{"formula": "V-Ru-Ni compound VRuNi", "sg": "P6̄m2", "xc": "PET-OMat-S (machine-learned potential)", "elastic constant C44 [GPa]": 51.00, "Poisson's ratio (Hill average)": 0.345, "longitudinal speed of sound in a polycrystal [km/s]": 6.016, "transverse speed of sound in a polycrystal [km/s]": 2.926, "elastic Debye temperature [K]": 419.7}